Crystal	Space group	Case	Functional	Remark	Result
La3RhNi2Sn3	-	(10-10) film, about 13 Å thick (on the ordered crystal's own axes), with Y for the outermost La	SG4	-	vacuum work function 3.12 eV
TlMgCsTe$_2$ (010) surface	C2/m, No. 12	d$_{slab}$ = 7.0 Å	r²SCAN	-	ionization potential 4.20 eV
Cd3HgSSe3	Amm2	-	MACE-MPA-0 (machine-learned potential)	-	E$_{form}$ -0.52 eV/atom
Ni$_2$Y$_3$Si$_2$ (010) surface	Immm, No. 71	d$_{slab}$ = 8.1 Å	GGA-PBEsol	-	surface energy σ 1.58 J/m²
Pd$_4$Sr$_2$P$_3$ (100) surface	I$\bar{4}$m2, No. 119	d$_{slab}$ = 6.3 Å	r²SCAN	-	vacuum work function 3.88 eV
Au2AgZn	R-3m	(11-20) surface, 8.6 Å film	HSE06	-	theoretical band gap E$_g$ 0.00 eV
MoHfO$_4$ (110) surface	I4$_1$/amd, No. 141	d$_{slab}$ = 7.0 Å	GGA-PBEsol	doubtful	vacuum work function 3.59 eV
CaZnPtGe2	I-4m2	(100) surface, 4.2 Å film	HSE06	-	vacuum work function 3.68 eV